MgGePAs (space group I212121) / HSE06 / hole effective mass (harmonic mean over directions) 0.261 m0
CaLaSi2, (001) film, about 13 Å thick (on the ordered crystal's own axes), with Ga for the outermost Si / HSE06 / D(E) averaged from about 0.2 eV below to about 0.2 eV above E_F 0.514 states/eV per atom
plutonium trichloride (PuCl₃) (space group #176), (0001) face, 8.3 Å thick / LDA+U (remark: doubtful) / electron work function 6.12 eV
Ge2 O8 Ti1 Zr1 (space group #8), neutral hydrogen in an interstitial position, 36-site supercell, all Δμ = 0 relative to the elemental phases / r2SCAN+D3(BJ) / E_f 0.65 eV
Ir1 Y1 Zn1 (100) surface (space group #63), 8.3 Å thick / HSEsol / D(E) averaged from about 0.2 eV below to about 0.2 eV above E_F 0.289 states/eV per atom
CsKSeF6 (space group P312), neutral Se interstitial, 27-atom cell, from the pure elements / AM05 / E_f 2.92 eV
C3 Nb1 Ta1 V1 (space group #107) / MACE-MPA-0 (machine-learned potential) / minimum optical phonon frequency ω_min at the Γ point (imaginary modes negative) 126.5 cm-1
beta-Sr2SiO4 (space group P21/c), Hf substituting for Sr (8-fold site), 1 in 8 / revM06 / calculated maximum gap around the Fermi energy 5.333 eV / calculated energy gap between occupied and unoccupied states 2.511 eV / net spin magnetisation per cell 2 Bohr magnetons
scheelite-type hafnium germanate, iridium at the hafnium position, 1 of 10 replaced / r2SCAN / calculated maximum gap around the Fermi energy 2.126 eV / calculated energy gap between occupied and unoccupied states 0.686 eV
Te3 V2 (space group #148) / BEEF-vdW (remark: not the ground state) / D(E) averaged from about 0.4 eV below to about 0.4 eV above E_F 0.863 states/eV per atom / degree of spin polarisation around E_F 87.23 % / max. atomic spin moment m_s 2.120 Bohr magnetons
ferric oxide (Fe₂O₃) (space group #167), tellurium at the iron position, 1 of 16 replaced / r2SCAN+rVV10 (remark: doubtful: the cells may be in different spin or electronic states, so their differences needn't come from the stated change) / substitution energy E_sub 1.81 eV
2H-BaNiO3 (space group P63/mmc), Ge substituting for O, 1 in 18 / r2SCAN+rVV10 / net spin magnetisation per cell 2 Bohr magnetons / max. atomic spin moment m_s 0.787 Bohr magnetons
Cd4 Hg1 S2 Se3 (space group #8), neutral selenium self-interstitial, 30-site supercell, all Δμ = 0 relative to the elemental phases / PET-OMat-S (machine-learned potential) / E_f 1.44 eV
Co3 Ge1 Ni1 Si3 Ti2 (space group #1) / r2SCAN / mean bond length at the Ge site for 5-fold coordination 2.289 Å
Pd3Ge (space group I4/mcm), neutral Pd vacancy (12-fold site), 32-atom cell / MS0 / D(E) averaged from about 0.4 eV below to about 0.4 eV above E_F 0.355 states/eV per atom
monoclinic gallium(III) sulfide, antimony at the sulfur position (site 1 of 3), 1 of 24 replaced / r2SCAN+D4 / substitution energy E_sub 2.56 eV
Ge1 Mo1 Si3 W1 (010) surface (space group #63), 7.9 Å thick / HSE06 / electron work function 4.55 eV
Ga1 O3 Ti1 (space group #161) / rVV10 (remark: doubtful: it includes the strain energy of another functional's geometry) / formation energy referenced to the R-3c phases of Ga₂O₃ and Ti₂O₃ 109.6 meV atom⁻¹
rocksalt niobium carbide, scandium at the niobium position, 1 of 16 replaced / LDA / D(E) averaged from about 0.4 eV below to about 0.4 eV above E_F 0.365 states/eV per atom
Ni1 Sn4 (100) surface (space group #125), 12.5 Å thick / PBEsol / surface energy 0.79 J m-2
YRuO4 (space group P21/c), (001) surface, 3.6 Å film / PBEsol (remark: doubtful: this method may have relaxed the cell to another structure than the given one) / electron work function 4.71 eV
Ag15 Au6 Ni2 Zn10 (space group #1), far configuration / r2SCAN+rVV10 (remark: doubtful: it includes the strain energy of another functional's geometry) / defect pairing energy (negative when pairing is favourable) 0.063 eV
PdNb2S2Se4 (space group C2/m), sheet, 1 layer / r2SCAN-L (remark: doubtful: it includes the strain energy of another functional's geometry) / ΔE_f -0.81 eV per atom
ordered ZrSe₁.₅Te₀.₅ (space group #9) / HSE06+D3 / calculated E_gap 0.56 eV
LiBaInCl6 (space group P312), (11-20) surface, 13.1 Å film / HISS (remark: doubtful: it includes the strain energy of another functional's geometry) / surface energy 0.20 J m-2
Ga1 In1 S1 Se1 (100) surface (space group #31), 11.7 Å thick / HSEsol / calculated E_g (direct) 2.027 eV
Rb1 S2 Sc1 (11-20) surface (space group #166), 5.7 Å thick / HSE06 / calculated E_g (direct) 2.655 eV
Mo4 Sc3 (100) surface (space group #139), 4.8 Å thick / PBEsol / electron work function 3.45 eV
Ba2 La1 Nb1 O6 (space group #12), manganese at the niobium position, 1 of 4 replaced / r2SCAN / net spin magnetisation per cell 2 Bohr magnetons / max. atomic spin moment m_s 2.263 Bohr magnetons
Gd2 Ge3 Pd4 Si1 (space group #38) / PBEsol / volume 17.7 Å³ per atom
Cd3 In1 O6 Sc1 (space group #160), neutral vacancy on the scandium sublattice, 44-site supercell / r2SCAN / mean radial shift ⟨Δr⟩ of the defect's first neighbours (negative if inward) 0.548 Å / maximum host-atom displacement 1.346 Å
ScTi3Fe8 (space group R3m), Al substituting for Fe (site 1 of 4), 1 in 24 / r2SCAN (remark: doubtful) / D(E) averaged from about 0.4 eV below to about 0.4 eV above E_F 0.582 states/eV per atom / degree of spin polarisation around E_F -12.35 % / net spin magnetisation per cell 37.7 Bohr magnetons / max. atomic spin moment m_s 2.534 Bohr magnetons